Q: What does a collision-limit estimate on ωB97M(2)//PBE0-D3(BJ) give for the gas-phase reaction [Mo(OEt)5]2 → 2 Mo(OEt)5 (remark: not checked against measurements; a ground state's spin is unsure)?
A: The log10 of an upper bound on the high-pressure rate constant in s⁻¹ (200 °C) is 6.3, the log10 of an upper bound on the high-pressure rate constant in s⁻¹ (300 °C) is 8.9 and the log10 of an upper bound on the high-pressure rate constant in s⁻¹ (400 °C) is 10.8.

Task: estimate the r2SCAN+rVV10 result for Ir single atom on divacancy-defective freestanding h-BN monolayer (at the transition state for passing through).
Answer: deformation energy of the sheet 1.42 eV

Task: estimate the ωB97M-V//ωB97X-D3(BJ) result for gaseous ZnH(SH) (name: hydrido(sulfanyl)zinc) (remark: not checked against measurements).
Answer: vertical ionization energy 9.73 eV, adiabatic ionization energy 9.57 eV, adiabatic electron affinity 0.12 eV and anion vertical detachment energy 1.01 eV

Q: What does HSE06 on r2SCAN geometries give for an O atom (bonded to 1 In and 2 Ga; 2.70 Å from the defect) at an O vacancy (charge 0; the missing O was bonded to 4 Ga; nearest metals Ga at 1.8 Å, Ga at 2.1 Å, Ga at 2.3 Å, Ga at 2.3 Å and Ga at 3.2 Å) in amorphous ternary oxide containing indium and gallium in a mole ratio of 1 to 2 (remark: such values missed their lab check; a learned potential made the glass)?
A: The quadrupole coupling C_Q of ¹⁷O is 5.39 MHz.

Task: estimate the r2SCAN+rVV10 result for the etch step (*Si)(*SiH)2SiH + HF(g) + HF(g) → (*Si)(*SiH)2SiF + HF(g) + H2(g) (HF replacing H, with a second HF as the proton's relay) on Si(110) surface with each topmost Si atom bonded to one H atom (1.25 nm² cell).
Answer: change in the cell's outward dipole (at the transition state, from the surface before the step) -0.15 e Å, Hirshfeld charge of the reacting Si atom (at the transition state) 0.16 e and change in the cell's outward dipole (after the step, with any gaseous product gone, from the surface before the step) -0.10 e Å

Task: estimate the transition-state theory on optB88-vdW//r2SCAN+rVV10 result for MoO2Cl2 adsorbed on a full inhibitor layer of HCOOH (bound by HCOOH + NH2* → CHO2* + NH3; 4.3 per nm²), less one molecule per cell, on a-Si₃N₄ with 4.3 NH₂/nm² and 4.3 NH/nm² (1.16 nm² cell) (remark: not checked against measurements; one patch of a glass that a learned potential made; the slab has a lower form; with estimated vibrations).
Answer: Arrhenius activation energy of molecular desorption (400 °C) 1.09 eV, log10 of the rate constant of molecular desorption in s⁻¹ (250 °C) 6.4, log10 of the rate constant of molecular desorption in s⁻¹ (400 °C) 8.7 and log10 of the rate constant of molecular desorption in s⁻¹ (550 °C) 10.2

Q: What does r2SCAN+rVV10 give for the perovskite modification of BaTiO₃ ((001) film at +1% biaxial strain, space group Amm2, pseudocubic axes a ≤ b) (remark: this method missed its lab check; the cell is polar, so this may be a frozen ferroelectric's response; r2SCAN+rVV10 missed a lab check of how strain shifts anatase's soft mode)?
A: The soft-mode frequency along a is 170 cm-1, the soft-mode frequency along b is 170 cm-1, the soft-mode frequency along c is 42 cm-1, the soft-mode share of the ionic permittivity along a is 0.17, the soft-mode share of the ionic permittivity along b is 0.17 and the soft-mode share of the ionic permittivity along c is 1.

Q: What does ωB97X-D3(BJ) give for the transition state for the gas-phase protolysis reaction SiF₄ + HCl → SiClF₃ + HF (singlet path)?
A: The H-F distance (forming bond) is 1.25 Å and the H-F Mayer bond order (forming bond) is 0.32.

Task: estimate the DFT-PBEsol result for B and Lu co-doped wurtzite AlN (4.17% and 4.17% of cation sites, respectively) (stress-free, one quasi-random Al44B2Lu2N48 cell) (remark: the same calculation in r2SCAN+rVV10 missed its lab check).
Answer: optical permittivity perpendicular to c 4.73 and optical permittivity along c 4.93

Task: estimate the PBE0-D3(BJ)/SMD//B3LYP-D4 result for the aqueous oxidation of the Si-Si bond of Si(OH)F-Si on an edge of a ten-atom cage cut from silicon and capped with H, as on a (100) face (a cluster model of silicon) by peracetic acid (3 further explicit waters, etchant at 1 mol/L, multistep oxidation) (remark: this method missed its lab check; the change with temperature is unreliable).
Answer: log10 of the Eyring rate per bond in s⁻¹ (80 °C, 1 mol/L of etchant) 2.0

Q: What does r2SCAN on HSE06 geometries give for the As-vacancy pair (As_C–V_C) in cubic diamond (C) (charge 0, spin 1/2, about C2h symmetry, nucleus: C with 4 C at 1.54 to 1.56 Å, 1.54 Å from the atom with the most spin, mean of 4 alike) (remark: in a test radical the isotropic part was over 25% off the all-electron value)?
A: The isotropic ¹³C hyperfine coupling a is -5.45 MHz and the axial ¹³C hyperfine coupling b (A∥ = a + 2b) is 0.74 MHz.

Task: estimate the rev-vdW-DF2 with HSE06 band edges result for Cd on Ge's site in alpha-GeTe in R3m (with the pure elements as reservoirs) (remark: not checked against measurements).
Answer: formation energy with Fermi level in mid gap -0.19 eV and most stable charge with Fermi level in mid gap 0.00 e

Q: What does LAK with a full core hole on r2SCAN geometries give for an O atom (neighbours Ga at 1.85 Å (which has 4 O), Ga at 1.88 Å (4 O), In at 2.12 Å (5 O); 3.12 Å from the defect) at an O vacancy (charge +2; the missing O was bonded to 1 In and 2 Ga; nearest metals Ga at 2.2 Å, In at 2.6 Å, Ga at 3.0 Å, Zn at 3.4 Å and In at 3.5 Å) in amorphous indium gallium zinc oxide with an atomic ratio of In:Ga:Zn = 1:3:2 (1 eV broadening, energy scale calibrated to ZnO's measured peak) (remark: not checked against measurements; a learned potential made the glass; includes a lasting rearrangement of the glass)?
A: The peak cross-section of the O K-edge absorption (1st of 4 peaks) is 0.98 Mb, the peak cross-section of the O K-edge absorption (2nd of 4 peaks) is 0.90 Mb, the peak cross-section of the O K-edge absorption (3rd of 4 peaks) is 0.86 Mb and the peak cross-section of the O K-edge absorption (4th of 4 peaks) is 0.44 Mb.

Task: estimate the HSE06-D3(BJ)//r2SCAN+rVV10 result for the reaction Hf* + 4 F* + HCl(g) → HfF3Cl(g) + HF(g) at the added Hf atom (originally bonded to 6 F) on HfF₄(100) + 1 HfF₄ unit (1.52 nm² cell) (remark: r2SCAN+rVV10 missed its lab check on which materials etch).
Answer: overall reaction energy per atom removed 1.81 eV

Q: What does HSE06 on r2SCAN+rVV10 geometries give for Al₀.₆₇Sc₀.₃₃N, layered hexagonal, buckling suppressed by constraint, B dopant on 2.08% of cation sites (stress-free, one quasi-random Al31Sc16BN48 cell) (remark: this method missed its lab check)?
A: The theoretical band gap (counting any defect levels) is 2.67 eV.

Q: What does ωB97M-V//ωB97X-D3(BJ) give for the gas-phase dissociation MoCp2(OH)2 → MoCp(OH)2 + Cp (remark: not checked against measurements; a ground state's spin is unsure)?
A: The bond dissociation energy at 0 K is 2.32 eV.

Task: estimate the rev-vdW-DF2//r2SCAN+rVV10 result for the reaction O(surface) + 2 HF(g) → 2 F(surface) + H2O(g) on fluorinated rutile SnO2(110), with 4.7 terminal F and 4.7 bridging F per nm², after replacing 4.7 O per nm² by 2 F each (1.29 nm² cell) (remark: not checked against measurements; a rebuilt layer, which a real surface needn't reach; sensitive to the slab's thickness).
Answer: mean reaction energy (from zero up to this coverage) -0.21 eV and mean reaction energy (from 3.1 per nm² up to this coverage) -0.08 eV

Q: What does r2SCAN-D4//ωB97X-D3(BJ) give for the gas-phase electron-impact dissociative ionization WO₂Br + e⁻ → O⁺ + WOBr + 2e⁻ (remark: not checked against measurements)?
A: The thermochemical threshold energy at 0 K is 21.01 eV.

Q: What does hybrid DFT (HSE06) give for an O vacancy in a TaC(001)/monoclinic HfO₂(001)/TaC(001) stack (9.0 Å from the electrode's outer plane at interface 1, in the monoclinic HfO2, at a site bonded to 3 Hf, 7.5×10¹³ per cm²) (remark: one site in one model; not checked against measurements)?
A: The formation energy at the electrode's Fermi level (against O2 molecules) is 6.46 eV, the scavenging energy to move this site's O into the electrode (negative if favourable) (between the electrode's inner atoms) is 7.94 eV, the scavenging energy to move this site's O into the electrode (negative if favourable) (in a vacancy of C that the electrode already has) is 4.17 eV and the energy to move this site's O to the nearer interface (negative if favourable) is 2.84 eV.

Q: What does ωB97X-D3(BJ) give for gaseous Sb(OH)3 (name: trihydroxoantimony)?
A: The Hirshfeld charge on the Sb atom is 0.61 e, the least positive Hirshfeld charge on one hydroxo ligand is -0.21 e and the most positive Hirshfeld charge on one hydroxo ligand is -0.20 e.

Task: estimate the rev-vdW-DF2//r2SCAN+rVV10 result for the reaction H(g) + SiH3* → SiH2* + H2(g) (abstraction by a radical) at a surface Si atom at a step's edge on stepped 4H-SiC(0001̄) surface with bilayer steps, H-terminated except at the reaction site (a neighbouring Si bears H, 2.62 nm² cell) (remark: not checked against measurements).
Answer: reaction energy (from the separated reactants to the separated products) -0.95 eV, reaction energy (from the separated reactants to the adsorbed products, before desorption) -1.00 eV and desorption energy of the gaseous product 0.05 eV

Task: estimate the optB88-vdW//rev-vdW-DF2 result for the dissociation step *Si(CH₃)₂(OH) → *Si(CH₃)₂ + *OH on the (0001) facet of Ru (remark: the same calculation in rev-vdW-DF2 missed its lab check).
Answer: activation barrier from the adsorbed reactant 0.78 eV

Q: What does PBE0-D3(BJ)/SMD//B3LYP-D4 with no outer waters give for the aqueous conversion of [Sc(OH)(H2O)5]²⁺ (octahedral, singlet) to [Sc(OH)(H2O)7]²⁺ (dodecahedral, singlet) (balanced by liquid water) (remark: not checked against measurements)?
A: The standard Gibbs energy change at 25 °C is 37.9 kJ/mol.

Q: What does CCSD(T)//ωB97X-D3(BJ) give for cleavage of the ZnI–F bond in gas-phase ZnFI (remark: not checked against measurements)?
A: The bond dissociation energy at 0 K is 5.21 eV.